First-principles data

| Formula | Space group | System | Functional | Remark | Mean outward shift of the defect site's first shell of neighbours [Å] | Largest shift of a host atom [Å] |
|---|---|---|---|---|---|---|
| monoclinic ordered Cd0.5Hg0.5Te | P2_1/c | neutral Cd vacancy, periodic cell with 32 atoms | rVV10 | - | 0.023 | 0.674 |
| rhombohedral Ca2Rh3As | R-3m | neutral Rh vacancy, periodic cell with 24 atoms | r2SCAN | - | 0.015 | 0.084 |
| Zr2TiRuN4 | P21/m | neutral Ti-on-Zr antisite (site 1 of 2), 32-atom cell | r2SCAN | - | -0.057 | 0.201 |
| tetragonal MoCuAl4 | I4/mmm | neutral Mo vacancy, periodic cell with 24 atoms | r2SCAN | - | -0.046 | 0.080 |
| tetragonal WPt6Ni | P4/mmm | neutral Pt vacancy (next to 8 Pt and 4 W), periodic cell with 32 atoms | PBEsol | - | -0.069 | 0.087 |
| TiIrSi | P31m | neutral Ti vacancy, 27-atom cell | r2SCAN | - | -0.019 | 0.361 |
| Sc2Se3 | R-3 | neutral Sc vacancy (site 2 of 3), 40-atom cell | r2SCAN | - | 0.065 | 0.073 |
| monoclinic ordered Ga0.5Al0.5As0.25Sb0.75 | C2 | neutral As vacancy, periodic cell with 32 atoms | r2SCAN | - | -0.319 | 0.436 |
| tetragonal TiV2Cr | P4/mmm | neutral vanadium-on-Cr antisite, periodic cell with 32 atoms | r2SCAN | - | 0.046 | 0.060 |
| orthorhombic Ti6Ir5 | Cmmm | neutral Ir vacancy (site 1 of 3), periodic cell with 33 atoms | r2SCAN | - | -0.076 | 0.128 |
| hexagonal Hf5Pt3 | P6_3/mcm | neutral Hf-on-Pt antisite, periodic cell with 32 atoms | r2SCAN | - | 0.042 | 0.129 |
| monoclinic CsRbAg2HfSe4 | P2 | neutral Cs vacancy, periodic cell with 36 atoms | r2SCAN | - | -0.068 | 0.450 |
| trigonal TaNb2CN2 | P3m1 | neutral C vacancy (site 1 of 2), periodic cell with 48 atoms | r2SCAN | - | 0.018 | 0.040 |
| trigonal Ti3VC2P2 | P3m1 | neutral C vacancy (next to 6 Ti), periodic cell with 32 atoms | r2SCAN | - | 0.070 | 0.072 |
| orthorhombic SrCo2Ga5 | Immm | neutral Ga vacancy (8-fold site), periodic cell with 32 atoms | PBEsol | - | -0.042 | 0.151 |
| tetragonal Sr2Au4Zn3Ga | P-4m2 | neutral Zn-on-Au antisite (site 1 of 3), periodic cell with 30 atoms | r2SCAN | - | -0.051 | 0.178 |
| tetragonal Ti5TaIr2 | P-4m2 | neutral Ti vacancy (site 1 of 2), periodic cell with 32 atoms | r2SCAN | - | -0.015 | 0.319 |
| TaWS4 | R3m | neutral Ta-on-W antisite, 24-atom cell | r2SCAN+D3(BJ) | - | 0.024 | 0.027 |
| Sr3GeSe4 | Pmn21 | neutral Ge vacancy, 32-atom cell | HSE06 | doubtful: the cell, or its vacuum, may be too small for this result | 0.950 | 0.953 |
| trigonal Rb2LiTiCl6 | P-3m1 | neutral Rb vacancy, periodic cell with 30 atoms | r2SCAN | - | 0.048 | 0.065 |
| rhombohedral InGa3Al3P7 | R3m | neutral P vacancy (site 3 of 7), periodic cell with 42 atoms | r2SCAN | - | -0.169 | 0.496 |
| tetragonal ScRuNiSi2 | I-4m2 | neutral Ni vacancy, periodic cell with 25 atoms | r2SCAN | - | -0.213 | 0.220 |
| Ti5Nb5Mo2 | C2/m | neutral Ti vacancy (next to 6 Mo, 6 Nb and 2 Ti), 36-atom cell | r2SCAN | - | -0.027 | 0.186 |
| tetragonal Sr2Pd4GeAs3 | P-4m2 | neutral Pd vacancy (site 1 of 3), periodic cell with 30 atoms | r2SCAN | - | 0.034 | 0.106 |
| orthorhombic ScZr7 | Immm | neutral Zr vacancy (next to 2 Sc and 9 Zr), periodic cell with 24 atoms | r2SCAN | - | -0.051 | 0.361 |
| Ta2WTiC4 | Cmmm | neutral Ti vacancy, 32-atom cell | r2SCAN | - | 0.055 | 0.122 |
| triclinic Ag3MnP2O8 | P-1 | neutral Mn-on-P antisite, periodic cell with 42 atoms | HSE06 | - | 0.140 | 0.183 |
| GaAlSSe2 | Cc | neutral Al-on-Ga antisite, 30-atom cell | HSE06 | - | -0.022 | 0.034 |
| orthorhombic ordered Sc0.4Al0.6N | Imm2 | neutral Sc vacancy, periodic cell with 50 atoms | r2SCAN | - | 0.225 | 0.346 |
| monoclinic ordered PtS0.25Se1.5Te0.25 | Cm | neutral Pt vacancy (site 3 of 4), periodic cell with 24 atoms | r2SCAN+rVV10 | - | 0.072 | 0.262 |
| hexagonal ScPt2Zn3 | P6/mmm | neutral Zn vacancy, periodic cell with 36 atoms | r2SCAN | - | -0.118 | 0.253 |
| monoclinic ordered AlTa0.5Nb0.5O4 | C2 | neutral Ta-on-Al antisite (site 2 of 2), periodic cell with 24 atoms | r2SCAN | - | 0.079 | 0.125 |